Task: estimate the PBE0-D3(BJ) on r²SCAN+rVV10 geometries result for one triplet O2 molecule in a-SiOₓ (x = 1.5, Si44O66 model) (lowest-energy site in one cell, centered 2.99 Å from the nearest atom of the pristine glass, shortest O–O contact 2.93 Å) (remark: not checked against measurements; the glass is a bond-switching model; the search can miss sites where the gas takes an electron or reacts).
Answer: solution energy (relative to the free gas, negative if bound) -0.22 eV

Q: What does r²SCAN give for an excess Nb atom in non-crystalline W39Si23N38 (relaxation started from the biggest holes in the network, averaged over sites) (remark: not checked against measurements; a learned potential made the glass; the glass settled further at some sites; an estimate, as the glass settled further at some sites)?
A: The insertion energy relative to bulk Nb is -0.97 eV.

Q: What does RPBE on rescaled r²SCAN geometries give for an I interstitial defect in Ni3Al [#221] (preferred site, I chemical potential from I2(g)) (remark: not checked against measurements; run without spin, though r2SCAN would give the crystal moments; the lowest interstitial has a host atom off its site, which may take a high barrier to reach; in the undisturbed crystal it would dissolve less, bind to vacancies much more strongly and perhaps move faster; the small cell strains the interstitial, raising its energy)?
A: The solution energy without ZPE correction is 6.07 eV and the energy of solution corrected for zero-point vibrations using r2SCAN frequencies is 6.10 eV.

Q: What does optB86b-vdW on r²SCAN geometries give for Pt on N's site in TaN [P-6m2] (remark: not checked against measurements)?
A: The dissolution energy of Pt with bulk Pt and N2 as reference states is 10.02 eV.

Q: What does RPBE on r²SCAN geometries give for W on Si's site in Ni3Si [Pm-3m] (rich limits set by the pure elements or spontaneous vacancies, ignoring other compounds) (remark: not checked against measurements)?
A: The heat of solution of bulk tungsten at the Ni-rich limit is -0.13 eV and the heat of solution of bulk tungsten at the Si-rich limit is 1.58 eV.

Q: What does optB86b-vdW on r²SCAN geometries give for an Au atom occupying a Mo lattice site in Mo3Si [#223] (rich limits from the elemental reference phases or the onset of spontaneous vacancy formation, neglecting secondary compound phases) (remark: not checked against measurements)?
A: The heat of solution of bulk gold at the Mo-rich limit is 2.75 eV and the heat of solution of bulk gold at the Si-rich limit is 2.34 eV.

Q: What does DD-PBE0 on r²SCAN geometries give for one extra Ni atom in phosphosilicate glass whose P:Si atomic ratio is 1:8 (q = -1 e, Fermi level in mid-gap, arithmetic mean over the global-minimum sites of the cells) (remark: not checked against measurements; the glass is a bond-switching model)?
A: The solution energy referenced to the isolated Ni atom is 0.76 eV.

Q: What does r²SCAN give for a Mn atom occupying a Nb lattice site in Nb4N3 [#139] (most stable of the symmetry-inequivalent sites, chemical-potential limits from the pure elements or the onset of spontaneous vacancies, other compounds neglected) (remark: not checked against measurements)?
A: The heat of solution of bulk manganese at the Nb-rich limit is 1.13 eV and the heat of solution of bulk manganese at the N-rich limit is -0.50 eV.

Task: estimate the r²SCAN+rVV10 on rescaled r²SCAN geometries result for one phosphorus atom captured by a single vacancy in Pd [#225] (phosphorus uptake from gaseous P2 at a site bordered by 8 Pd, counting the cost of creating the vacancy) (remark: not checked against measurements; run without spin, though r2SCAN would give the crystal moments).
Answer: solution energy without ZPE correction -2.13 eV and energy of solution corrected for zero-point vibrations using r2SCAN frequencies -2.12 eV

Q: What does RPBE on r²SCAN geometries give for a Li atom occupying a vanadium lattice site in VN [#187] (rich limits from the elemental reference phases or the onset of spontaneous vacancy formation, neglecting secondary compound phases) (remark: not checked against measurements)?
A: The heat of solution of bulk lithium at the V-rich limit is 2.66 eV and the heat of solution of bulk lithium at the N-rich limit is 0.71 eV.

Q: What does r²SCAN+rVV10 on rescaled r²SCAN geometries give for B at a vacancy trap on the C sublattice of ZrC [#225] (B with 6 Zr neighbors, incl. vacancy formation, μ_B from α-B, μ_C from elemental C) (remark: not checked against measurements)?
A: The solution energy without ZPE correction is 1.29 eV.

Q: What does PBE0-D3(BJ) on r²SCAN+rVV10 geometries give for one Kr atom in La2Si2O7 glass (lowest-energy solute site in one amorphous cell, centred 2.86 Å from the nearest atom of the solute-free host, minimum solute–host separation r(Kr–O) = 3.01 Å) (remark: not checked against measurements; a learned potential made the glass)?
A: The solution energy (relative to the free gas, negative if bound) is 0.01 eV.